Computed values

compound; symmetry; case; method; remark; result
Mn₂AuN; R-3m; -; DFT-PBEsol; -; bulk modulus 216 GPa
Co₃PtAl₄; P4/mmm; -; DFT (r2SCAN); -; density of states within about 0.4 eV of the Fermi level 0.453 states/eV per atom
cesium bisulfide (1 0 1); I4/m; t_film = 6.0 Å; hybrid DFT (HSE06); -; "distance between the film's outermost nuclei 3.309 Å; shortest distance between two atoms 1.347 Å"
Sr₃Ga₂Al₂; C2/m; Zn dopant on an Al site (ZnAl), substitution level 1/8; DFT (r2SCAN); -; density of states within about 0.4 eV of the Fermi level 0.601 states/eV per atom
NaSr₂TlCl₆; R3; Ba dopant on a Sr site (BaSr) (site 2 of 2), substitution level 1/8; DFT (r2SCAN); -; "lattice constant a 7.516 Å; lattice constant c 19.65 Å; mean distance from the doped site to its 6 nearest neighbours 3.042 Å; change in volume per atom 1.297 %"
WMoIrRh; Pmmm; Au dopant on a Rh site (AuRh), substitution level 1/8; hybrid DFT (HSE06); doubtful: it includes the strain energy of another functional's geometry; substitution energy 1.62 eV
L12 Ni₃Sn; Pm-3m; Ga dopant on a Ni site (GaNi), substitution level 1/24; hybrid DFT (HSE06); -; density of states within about 0.4 eV of the Fermi level 0.302 states/eV per atom
MgCu₆O₈; Fm-3m; -; hybrid DFT (HSE06); -; density of states within about 0.4 eV of the Fermi level 0.345 states/eV per atom
Y₄Ni₃Bi₈; P-4m2; neutral Ni self-interstitial (Niᵢ), 30-site supercell; DFT (r2SCAN); -; largest shift of a host atom 0.074 Å
Pd₆CuAs; I4/mmm; -; PET-MAD-S 1.6 (machine-learned potential); -; volume 14.4 Å³ per atom
Ti3Cu4Si2; P-62m; -; r2SCAN+rVV10; -; density of states within about 0.4 eV of the Fermi level 0.475 states/eV per atom
PtCu3; Pm-3m; -; DFT (r2SCAN); -; density of states within about 0.4 eV of the Fermi level 0.465 states/eV per atom
alpha-rubidium azide; -; Na dopant on a Rb site (NaRb), substitution level 1/8; DD-RSH-CAM; -; "calculated widest gap near the Fermi level 7.630 eV; calculated gap between filled and empty levels 7.630 eV"
AuAlClBr3; P1; sheet, 2 layers; HSE06+D3; -; cleavage energy 0.15 J/m²
RhAl₅; I4/mcm; neutral Al vacancy defect (VAl) (9-fold site), 48-atom host supercell, Al-rich regime; DFT (r2SCAN); -; formation energy 1.45 eV
Co₂Zn₂Ga (1 0 0); P4/mbm; t_film = 8.8 Å; HISS; -; "density of states within about 0.2 eV of the Fermi level 0.255 states/eV per atom; spin polarisation near the Fermi level 15.43 %; largest spin moment on one atom 1.885 μB"
TiNiSi-type MnCoGe (0 0 1); -; t_film = 14.0 Å; PET-OMat-S (machine-learned potential); -; surface energy 2.10 J/m²
BeZn₂CdSeTe₃; Cm; -; SG4; -; mean electron effective mass 0.14 electron masses
Pt₄CoNi₃Ga₄; P-1; -; DFT-PBEsol; -; net magnetic moment 0.13 μB per atom
stage-2 lithiated graphite (LiC₁₂); -; 2D sheet, thickness of 2 layers; r2SCAN+D3(BJ); -; "mean distance to the nearest neighbour 1.495 Å; height between the outermost atoms 10.67 Å; mean spacing of the layers 6.967 Å"
Ru2Co3Ni2; Cm; (010) surface, 7.1 Å film; hybrid DFT (HSE06); -; calculated band gap 0.00 eV
benitoite-type BaSi₄O₉; -; Br dopant on an O site (BrO) (2-fold site), substitution level 1/18; r2SCAN+D3(BJ); -; "net spin moment of the cell 1 μB; largest spin moment on one atom 0.101 μB"
Ga₂SeS; R-3m; Cl dopant on a S site (ClS), substitution level 1/8; rVV10; -; calculated gap between filled and empty levels 0.000 eV
LaYRh₂Ge₄; C2/m; neutral Rh vacancy defect (VRh), 32-atom cell, chemical potentials of the pure elements; DFT (r2SCAN); -; formation energy 2.52 eV